dimerized Si(100)-(2×1) surface saturated with one H atom per dimer atom, tetrakis(dimethylamido)hafnium adsorbed on a full inhibitor layer of butylphosphonic acid (bound by BuPO3H2 + H* → PC4H10O3* + H2; 5.1 per nm²), less one molecule per cell,, 1.18 nm² surface unit cell by r2SCAN+rVV10 (remark: not checked against measurements) => molecular adsorption energy, E(surface + molecule) − E(surface) − E(molecule) -0.68 eV
Al2Ti (space group Cmmm), V_Al center, with b the longer of the a and b axes by r2SCAN + transition-state theory with r2SCAN vibrations (remark: this method missed its lab check on diffusion in compounds) => log10 of the defect diffusion coefficient along the b axis in cm²/s at 300 °C -16.1
amorphous Al2O3 capped with amorphous HfO2, Al atom (bonded to 4 O at 1.69 to 1.83 Å; 5.2 Å into the amorphous Al2O3 from the interface) in a stack by HSE06 ΔSCF (remark: atoms' shifts narrowly missed their lab check; one small model of the interface; the frozen core made Al's shifts 12% off in test molecules) => Al 2p BE shift (reference: mean peak position inside the amorphous Al2O3 film) 0.25 eV
gas-phase reaction Ir(acac)(cod) → Ir(acac) + cod, acac: acetylacetonato, cod: 1,5-cyclooctadiene by a collision-limit estimate on ωB97M(2)//PBE0-D3(BJ) (remark: not checked against measurements) => log10 of the upper-bound first-order rate constant (s⁻¹) in the high-pressure limit at 200 °C -35.9, log10 of the upper-bound first-order rate constant (s⁻¹) in the high-pressure limit at 300 °C -26.0, log10 of the upper-bound first-order rate constant (s⁻¹) in the high-pressure limit at 400 °C -19.1
bare Co(0001) surface, reaction Ru(EtCp)2 → C14H17Ru* + H* (by C-H scission; Ru(EtCp)2 = bis(ethylcyclopentadienyl)ruthenium) at a full inhibitor layer of bis(dimethylamino)dimethylsilane (bound by SiMe2(NMe2)2 → SiC6H17N2* + ½ H2; 0.7 per nm²), lateral cell area 1.47 nm², under 10 Pa of gas by transition-state theory on optB88-vdW//r2SCAN+rVV10 (remark: not checked against measurements; no path to this product was searched; the inhibitors move aside, over an unknown barrier; with estimated vibrations) => log10 of the rate constant of the reverse reaction in s⁻¹ at 250 °C 0.4
hydroxylated (0001) surface of wurtzite ZnO with 5.6 bridging OH groups per nm², surface O atom (bonded to 2 H and Zn; donating 2 H bonds to O; 0.5 Å above the adsorbate-free surface's top heavy atom) beside reacted acetic acid (split into C2H3O2 (on Zn) and H (on O)), adsorbed at a surface density of 0.92 × 10¹⁴ per cm² by r2SCAN ΔSCF on r2SCAN+rVV10 geometries (remark: the slab has an unscreened polarization field; the slab's own field lowers the top's lines by roughly 0.2 eV against the substrate's; other products may be lower) => O 1s binding energy (referenced to the vacuum level of the adsorbate-free surface, calibrated to one measured line) 536.31 eV, EB(O 1s) − EB(substrate O 1s) 3.04 eV, O 1s CLS in the initial-state approximation, relative to the substrate peak 1.20 eV
Ni(111) slab with a C2H5 adsorbate layer, 0.85 nm² surface supercell by optB88-vdW//rev-vdW-DF2 (remark: not checked against measurements) => average formation energy per adsorbate with respect to CH4 and H2 gases, 8.3 adsorbates/nm² 1.56 eV
bare Cu(111) surface, reaction Hf(NMe2)4 → Hf(NMe2)3* + NMe2* (Hf(NMe2)4 = tetrakis(dimethylamido)hafnium) at a full inhibitor layer of 1-octanethiol (bound by OctSH → C8H17S* + ½ H2; 6.1 per nm²), 1.48 nm² surface unit cell by r2SCAN+rVV10 (remark: not checked against measurements; a structure isn't fully relaxed; a surface atom is drawn up, over an unknown barrier; from a constrained structure, not a true saddle; its electronic state is in doubt) => ETS relative to the separated reactants 3.67 eV, activation energy Ea referenced to the adsorbed state 4.16 eV
gas-phase reaction RhBr → Rh + Br by a collision-limit estimate on ωB97M-V//PBE0-D3(BJ) (remark: not checked against measurements; unsure, as CCSD(T) disagrees; spin-orbit coupling is treated only roughly; spin-contaminated; a ground state's spin is unsure) => log10 of the upper-bound first-order rate constant (s⁻¹) in the high-pressure limit at 200 °C -19.5, log10 of the upper-bound first-order rate constant (s⁻¹) in the high-pressure limit at 300 °C -13.6, log10 of the upper-bound first-order rate constant (s⁻¹) in the high-pressure limit at 400 °C -9.4
gaseous Hf(O)H2⁻, doublet, anion of: dihydridooxohafnium by ωB97X-D3(BJ) => Hirshfeld partial charge on hafnium 0.09 e, Hirshfeld partial charge on oxygen -0.58 e, charge on each hydrogen atom by Hirshfeld partitioning -0.25 e, Hirshfeld spin on Hf 0.96, Hirshfeld spin on O 0.00, per-atom H Hirshfeld spin population 0.02
lanthanum nickel borocarbide (LaNi2B2C) (space group I4/mmm), relaxed using the r2SCAN functional by PBEsol + Boltzmann transport with a constant mean free path (remark: not checked against measurements) => transverse orbital magnetoresistance ratio averaged over three axes for field times mean free path of 100 T nm 0.62 %, transverse orbital magnetoresistance ratio averaged over three axes for field times mean free path of 1000 T nm 21 %, longitudinal orbital magnetoresistance Δρ/ρ at Bℓ = 100 T nm, averaged over three axes 0.38 %, longitudinal orbital magnetoresistance Δρ/ρ at Bℓ = 1000 T nm, averaged over three axes 13 %
Ta(CH2)(CH3)2Cl2(ads) → Ta(CH3)2Cl2(ads) + CH2(ads) on ε-TaN(10-11) (N termination) by r2SCAN+rVV10//rev-vdW-DF2 (remark: the same calculation in rev-vdW-DF2 missed its lab check) => energy barrier for the surface reaction from the adsorbed initial state 0.65 eV
baddeleyite-type hafnium dioxide, H_i center, +1 charge state, 1 × 10²⁰ defects per cm³, excluding scattering by free carriers, isotropic average by PBEsol (partly with r2SCAN force constants) + T-matrix and Boltzmann transport (remark: the same calculation in r2SCAN missed its lab check on dopants that give free carriers; the defect's scattering is probably a little low; the host's anharmonic force constants fit less well than usual) => lattice thermal conductivity at 300 K with defect scattering from force-constant changes only (defect mass neglected) 12.5 W/m-K
iridium monoboride (IrB) (space group Cmcm) by rev-vdW-DF2 => energy change on transforming this structure into a P63/mmc polymorph 0.020 eV per atom, energy change on transforming this structure into a P-6m2 polymorph 0.012 eV per atom
gas-phase reaction SiHBr3 → SiBr3 + H by PBE0-D3(BJ) => enthalpy of bond dissociation at 298 K 347.8 kJ mol⁻¹, reaction entropy at 298 K and 1 bar 120 J/(mol K)
ScF3(100) slab at its fivefold-coordinated site, reaction Sc* + 3 F* + CH3OH(g) → Sc vacancy + ScF2(OCH3)(g) + HF(g) at a top Sc atom (originally bonded to 5 F), surface unit cell of 1.62 nm² by HSE06-D3(BJ)//r2SCAN+rVV10 (remark: r2SCAN+rVV10 missed its lab check on which materials etch; the vacancy's form may be peculiar to r2SCAN+rVV10) => ΔE_rxn per atom removed (overall reaction) 6.29 eV